Within DFT-r2SCAN, Co7Ir2Ru3 (P3m1, trigonal) is found to have a density of states within about 0.4 eV of the Fermi level of 0.992 states/eV per atom, a spin polarisation near the Fermi level of -24.15 % and a largest spin moment on one atom of 1.995 μB.
Within DFT-PBEsol, Ta5ZrB6 (C2/m, monoclinic) is found to have a density of states within about 0.4 eV of the Fermi level of 0.211 states/eV per atom.
Ni3CoSrO8 (R-3m, rhombohedral) was studied in DFT-PBEsol, where its density of states within about 0.4 eV of the Fermi level equals 0.585 states/eV per atom, its spin polarisation near the Fermi level equals 32.75 %, its shear modulus (Hill average) equals 41.79 GPa, its Young's modulus (Hill average) equals 109.9 GPa, its elastic constant C11 equals 241.7 GPa and its elastic constant C12 equals 100.3 GPa.
Within vdW-DF2, CuGeO3 (P21/c) (+3% biaxial strain in the (001) plane) is found to have a density of states within about 0.4 eV of the Fermi level of 0.482 states/eV per atom.
LuPo (R-3m, rhombohedral) was studied in DFT-PBEsol, where its density of states within about 0.4 eV of the Fermi level equals 0.607 states/eV per atom, its shear modulus (Hill average) equals 24.49 GPa, its Young's modulus (Hill average) equals 64.21 GPa, its elastic constant C11 equals 92.07 GPa, its elastic constant C12 equals 29.75 GPa and its elastic constant C13 equals 49.00 GPa.
Within DFT-r2SCAN, TiMoCo10 (R-3) (remark: doubtful) is found to have a density of states within about 0.4 eV of the Fermi level of 0.938 states/eV per atom, a spin polarisation near the Fermi level of -51.32 % and a largest spin moment on one atom of 1.550 μB.
Within optB88-vdW, Sn3TlY12 (P4/mmm, tetragonal) is found to have a density of states within about 0.4 eV of the Fermi level of 1.286 states/eV per atom.
SnCo4Ti8Sb3 (Cm, monoclinic) was studied in DFT-r2SCAN, where its density of states within about 0.4 eV of the Fermi level equals 0.732 states/eV per atom.
Cu4Cd3SnBi4 (P-43m) was studied in DFT-PBEsol, where its density of states within about 0.4 eV of the Fermi level equals 0.348 states/eV per atom.
Within DFT-PBEsol, AgRhP2O8 (C2/m, monoclinic) (+2% equibiaxial strain in (001)) is found to have a density of states within about 0.4 eV of the Fermi level of 0.520 states/eV per atom and a largest spin moment on one atom of 0.023 μB.
NbSe2 (P63/mmc) (+1.5% uniaxial strain along [1-100]) was studied in MVS, where its density of states within about 0.4 eV of the Fermi level equals 0.604 states/eV per atom.
BeHgPbSe4 (Ama2) was studied in TM, where its density of states within about 0.4 eV of the Fermi level equals 0.344 states/eV per atom.
Within DFT-r2SCAN, SnNi6Fe5 (C2/m, monoclinic) is found to have a density of states within about 0.4 eV of the Fermi level of 0.623 states/eV per atom, a spin polarisation near the Fermi level of -52.00 % and a largest spin moment on one atom of 3.004 μB.
Sn4S5Te3 (P3m1, trigonal) (-2% [1-100] uniaxial strain) was studied in PBEsol+D3(BJ), where its density of states within about 0.4 eV of the Fermi level equals 0.293 states/eV per atom.
Within r2SCAN+D3(BJ), Sn4SSe6Te (P3m1, trigonal) (+4.5% [11-20] uniaxial strain) is found to have a density of states within about 0.4 eV of the Fermi level of 0.124 states/eV per atom, an energy relative to the unstrained cell of 12.27 meV/atom and a uniaxial stress, positive in tension of 3.282 GPa.
Within DFT-PBEsol, GeTe5 (Cmcm, orthorhombic) (remark: doubtful) is found to have a density of states within about 0.4 eV of the Fermi level of 0.477 states/eV per atom.